HfZrVN3 [Imm2], +1% biaxial strain in the (001) plane by PBE → magnetic moment 0.26 Bohr magnetons per atom